DFT results

Formula  Symmetry  System  Method  Remark  Result
formation of O⁺ and HfH by cleavage of the rearranged molecular ion Hf(O)H⁺ in the gas phase  -  -  ωB97M-V//ωB97X-D3(BJ)  not checked against measurements  dissociation energy at 0 K 14.09 eV
gaseous IrH2(CH2CHCH2)(CO)2  -  -  ωB97X-D3(BJ)  -  dipole moment 2.20 D
gas-phase reaction GaH2(NMe2) → GaH(NMe2) + H  -  -  PBE0-D3(BJ)  not checked against measurements  bond dissociation enthalpy at 298 K 330.2 kJ/mol; reaction entropy at 298 K and 1 bar 124 J/(mol K)
interstitial H in loosely packed, low-density amorphous InGaZnO4 (5.24 g/cm³)  -  168-atom model no. 6  HSE06  a learned potential made the glass; not checked against measurements; the RPA puts such levels lower in energy; corrected for the glass's own relaxation  transition level below conduction band (+1/-1, between each charge's most stable site, counting only the hydride at -1) -0.54 eV; transition level below conduction band (+1/-1, between each charge's most stable site) -0.29 eV
a-In–Ga–Zn–O with cation ratio In:Ga:Zn = 2:1:1  -  O atom (bonded to 3 Ga at 1.86 to 1.97 Å), quenched, defect-free, sample ID 7  LAK on r2SCAN geometries  such values missed their lab check; a learned potential made the glass  quadrupole coupling C_Q of ¹⁷O 5.53 MHz
bare Cu(111)  -  reaction Ru(EtCp)2 → Ru(EtCp)* + EtCp* (Ru(EtCp)2 = bis(ethylcyclopentadienyl)ruthenium) at a full inhibitor layer of 3-hexyne (bound by hexyne → C6H9* + ½ H2; 2.7 per nm²), 1.48 nm² cell  rev-vdW-DF2//r2SCAN+rVV10  not checked against measurements; a surface atom is drawn up, over an unknown barrier; from a constrained structure, not a true saddle  transition-state energy (relative to the separated reactants) 3.17 eV; activation barrier (from the adsorbed state) 3.74 eV; shift of the transition-state energy by the inhibitor (inhibited less uninhibited surface, each at its best site) 3.07 eV
(Mg, Ta) co-doped anatase TiO2 (2 Mg_Ti + 4 Ta_Ti in 12 f.u.)  -  most stable arrangement identified, cell fully relaxed at 0 GPa  LDA  the same calculation in r2SCAN+rVV10 missed its lab check; these methods wrongly put other TiO2 phases below rutile  energy relative to the rutile phase -8.7 meV per formula unit
ZrIrSn  P-62c  r2SCAN structure  LAK  -  product ρλ of resistivity and mean free path (constant mean free path, along a) 78.8 ×10⁻¹⁶ Ω m²; product ρλ of resistivity and mean free path (constant mean free path, along c) 19.5 ×10⁻¹⁶ Ω m²; product ρλ of resistivity and mean free path (constant mean free path, from the conductivity's mean over directions) 39.1 ×10⁻¹⁶ Ω m²
atomic Br adsorbed on clean Co(0001)  -  θ = 1.19 nm⁻²  r2SCAN+rVV10  -  shortest bond from adsorbate Br to surface Co 2.46 Å
H-terminated Si0.5Ge0.5(100)-(2×1) with one H per dimer atom  -  etch step (*Ge)2(*SiH)GeH + F(g) → (*Ge)2(*SiH)Ge• + HF(g) (F• taking H), simulation cell of 1.22 nm²  r2SCAN+rVV10  not checked against measurements; one random arrangement of the alloy  reaction energy (from the separated reactants to the separated products) -2.80 eV; reaction energy (from the separated reactants to the adsorbed products, before desorption) -3.05 eV; desorption energy of the gaseous product 0.25 eV
diamond cubic Si  -  Mo substitutional (MoSi), charge -1, spin 1/2, about D2d symmetry, nucleus: Si with 4 Si at 2.35 to 2.36 Å, 4.51 Å from the atom with the most spin, mean of 8 alike  HSE06  the isotropic part lacks core polarization  principal ²⁹Si hyperfine value (smallest in size) 1.15 MHz; principal ²⁹Si hyperfine value (middle in size) 1.60 MHz; principal ²⁹Si hyperfine value (largest in size) 1.78 MHz
the gas-phase reaction NCl2 → NCl + Cl  -  -  PBE0-D3(BJ)  -  N-Cl distance to the leaving ligand in the reactant 1.685 Å; total Wiberg-Mayer bond order to the leaving ligand 1.19; relaxed force constant of the bond that breaks 298 N/m; Bader charge on the leaving ligand in the reactant 0.12 e; electronic dissociation energy to unrelaxed fragments 209 kJ/mol
cubic AlAs  -  C incorporated on the As sublattice (CAs)  HSE06 + a hydrogenic model with r2SCAN's band mass  not checked against measurements  transition level above valence band (0/-1) 0.10 eV; transition level below conduction band (0/-1) 1.99 eV
the gas-phase dissociation WOS2 → WOS + S  -  -  ωB97M-V//ωB97X-D3(BJ)  not checked against measurements; a ground state's spin is unsure; spin-contaminated  bond dissociation energy at 0 K 4.52 eV
a free-standing (111) film of 5 cation layers cut from non-polar orthorhombic (Pbcn) Hf0.5Zr0.5O2  -  indexed on a 4.9 × 5.7 × 5.2 Å cell, Hf and Zr in alternate planes, with 2 H2O taken up on each face per 48 Å² cell  r2SCAN+rVV10  not checked against measurements; sensitive to the arrangement of H  magnitude of the difference between its faces' vacuum levels 0.17 eV; change in ionisation energy from the bare film (from the bulk band edge, mean of both faces) -0.01 eV
unsupported ultrathin film of rutile-phase GeO2 (P42/mnm) consisting of 6 cation planes parallel to (101)  -  biaxially strained by +2%, no adsorbates  r2SCAN+rVV10  not checked against measurements; the k-mesh can miss a band edge  ionisation energy (mean of both faces) 8.77 eV; electron affinity (mean of both faces) 6.08 eV; computed band gap (counting any surface states) 2.69 eV
intermediate of the gas-phase ligand exchange Pt(CH3)2(cod) + AlH3 → PtH(CH3)(cod) + AlH2(CH3)  -  singlet, with both the old and the new bonds; cod: 1,5-cyclooctadiene  PW6B95-D3(BJ)//ωB97X-D3(BJ)  not checked against measurements  enthalpy at 298 K relative to the separated reactants -86.0 kJ/mol
Rh–H bond scission of RhH* to Rh* + H* over Rh(111)  -  -  r2SCAN+rVV10//rev-vdW-DF2  this method puts whole depositions too far uphill; the slab's lower magnetic state isn't used  reaction energy (each species adsorbed separately) 0.04 eV
TaC  #225  solute Mn atoms, rich limits from the elemental reference phases or the onset of spontaneous vacancy formation, neglecting secondary compound phases  optB86b-vdW on r2SCAN geometries  the same calculation in r2SCAN missed its lab check  equilibrium activation energy of diffusion by C vacancies, from its most stable site (Ta-rich) 4.64 eV; equilibrium activation energy of diffusion by C vacancies, from its most stable site (C-rich) 6.43 eV
rock-salt MgO  -  vacant Mg site (VMg), ground-state structure at each charge state q  HSEsol  the supercell may bias an open shell's anisotropy; not checked against measurements  lowest principal value of the elastic dipole (positive if it expands the crystal) (charge -1, Fermi level at the valence band top) 1.5 eV; middle principal value of the elastic dipole (positive if it expands the crystal) (charge -1, Fermi level at the valence band top) 3.2 eV; highest principal value of the elastic dipole (positive if it expands the crystal) (charge -1, Fermi level at the valence band top) 3.2 eV
w-ZnO  -  (0001) thin film under +3% biaxial strain  PBEsol  not checked against measurements  static permittivity perpendicular to c (at fixed strain) 10.77; static permittivity along c (at fixed strain) 11.67
isolated slab with 6 metal-atom layers built from bulk antipolar Pbca ZrO2 in the (010) orientation  -  pristine surface, indexed using lattice parameters 10.1, 5.3 and 5.1 Å  r2SCAN+rVV10  not checked against measurements  mean bond length of O bound to 2 cations (at the surface) 1.96 Å; mean Bader charge of O bound to 2 cations (at the surface) -1.21 e; mean bond length of O bound to 3 cations (at the surface) 2.10 Å; mean Bader charge of O bound to 3 cations (at the surface) -1.33 e; mean bond length of O bound to 4 cations (at the surface) 2.26 Å; mean Bader charge of O bound to 4 cations (at the surface) -1.38 e
Ge-I  -  N substitutional (NGe), ground-state structure at each charge state q  HSE06  -  relaxation volume (charge -1, Fermi level at the valence band top) -20.0 Å³; relaxation volume (charge -1, Fermi level at the conduction band bottom) -28.2 Å³; slope of the formation energy with tensile biaxial strain in the (001) plane (charge -1, Fermi level at the valence band top) 117 meV/%; slope of the formation energy with tensile strain under uniaxial stress along [110] (charge -1, Fermi level at the valence band top, minimum over orientations) -9 meV/%; slope of the formation energy with tensile strain under uniaxial stress along [110] (charge -1, Fermi level at the valence band top, maximum over orientations) 124 meV/%
rutile TiO2 with 3 Hf for Ti in 8 formula units  -  one quasi-random cell, stress-free, space group Imm2, the ideal rutile cell's axes a ≤ b  PBEsol  not checked against measurements  lattice constant a 4.703 Å; lattice constant b 4.703 Å; lattice constant c 3.044 Å; volume per formula unit 33.66 Å³; largest deviation of a cell angle from 90° 1.0 degrees
Si-substituted R3m InGaZnO4 (In-site fraction 6.25%, dopant density 7.7×10²⁰ cm⁻³)  -  crystalline, Ga and Zn in distinct layers, ordered neutral dopants, lattice constants fixed at pristine r2SCAN values, SOC neglected  r²SCAN  the same calculation in HSE06 missed its lab check  computed change in the band gap (undoped host with as many electrons in jellium) -0.001 eV; rise of the absorption edge (undoped host with as many electrons in jellium) 1.007 eV; optical effective mass (undoped host with as many electrons in jellium) 0.390 m_e; unscreened plasma energy (undoped host with as many electrons in jellium) 1.65 eV
an isolated pair of neutral H and W atoms  -  lowest electronic state found, relative to the separate atoms  scalar-relativistic MP2  not checked against measurements; lacks spin-orbit coupling, which matters here  interaction energy (0.5 Å apart) 129.2 eV; interaction energy (0.6 Å apart) 72.38 eV; interaction energy (0.7 Å apart) 41.88 eV; interaction energy (0.8 Å apart) 24.63 eV; interaction energy (0.9 Å apart) 14.23 eV; interaction energy (1 Å apart) 7.721 eV
Hf0.25Zr0.75O2 with the monoclinic P21/c structure, Ba acceptors on 6.25% of the cation sublattice, O-site vacancies (3.12%) providing charge compensation  -  cell and ions relaxed to zero stress, single Zr23Hf7Ba2O62 SQS cell  r2SCAN+rVV10  -  effective coordination number of O 3.3; mean bond length of O 2.137 Å
rearranged clean β-Si3N4(0001) following N → 3 F substitution at 4.0 sites/nm²  -  surface area of 1.50 nm² per cell  r2SCAN+rVV10  a rebuilt layer, which a real surface needn't reach  mean Bader charge before the modification (surface Si bonded to 1 F of the added atoms) 3.13 e; mean Bader charge after the modification (surface Si bonded to 1 F of the added atoms) 3.26 e; mean length of the intact back bonds to N before the modification (surface Si bonded to 1 F of the added atoms) 1.747 Å; mean length of the intact back bonds to N after the modification (surface Si bonded to 1 F of the added atoms) 1.717 Å
the reaction Ir(CH3C(O)CHC(CH2)O)(acac)2* → Ir(acac)2* + CH3C(O)CHC(CH2)O* on Si-terminated IrSi(011) (axes b < a < c)  -  acac: acetylacetonate  RPBE//rev-vdW-DF2  this method puts whole depositions too far uphill  reaction energy (each species adsorbed separately) -2.66 eV
atomic hydrogen adsorbed on the Ru(10-15) surface with 1.8 preadsorbed acetylacetonate ligands per nm²  -  1.69 nm² cell, acac: acetylacetonate  rev-vdW-DF2  this method missed its lab check on clean surfaces  formation energy (against H2(g)) -0.62 eV
orthorhombic antipolar HfO2 (space group No. 61, Pbca) containing barium on 3.12% of its cation sites and charge-balancing oxygen vacancies on 1.56% of its O sites  -  in-plane cell vectors of the polar phase's (001) plane scaled by -3% biaxial strain, own orientation of lowest energy, one special quasi-random Hf31BaO63 cell  PBEsol  not checked against measurements  shortest edge of the pseudocubic cell 4.870 Å; middle edge of the pseudocubic cell 5.091 Å; longest edge of the pseudocubic cell 5.288 Å
the reaction Mo(CH2CHCH2)* → Mo* + CH2CHCH2* on Mo(110)  -  -  rev-vdW-DF2  this method puts whole depositions too far uphill  reaction energy (each species adsorbed separately) -0.13 eV